compound & case & theory & remark & result \\
\hline
a free-standing (001) film of 6 cation layers cut from antipolar orthorhombic (Pbca) Hf0.5Zr0.5O2 & indexed on a 10.0 × 5.2 × 5.1 Å cell, Hf and Zr in alternate planes, bare, doped with 1 Si for Hf per 53 Å² cell, dopants in the second cation layer & r²SCAN+rVV10 & not checked against measurements & solution energy with α-cristobalite consumed and monoclinic HfO$_2$ released 0.751 eV per Si; doping-induced change in the vacuum level difference (dopant-side surface minus opposite surface) 0.99 eV \\
a free-standing (-111) film of 6 cation layers cut from monoclinic (P21/c) ZrO2 & 2×1 cell, bare, doped with 1 Si for Zr per 89 Å² cell, dopants in the second cation layer & PBEsol on r²SCAN+rVV10 geometries & not checked against measurements & solution energy with α-cristobalite consumed and monoclinic ZrO$_2$ released 1.925 eV per Si; doping-induced change in the vacuum level difference (dopant-side surface minus opposite surface) -0.06 eV \\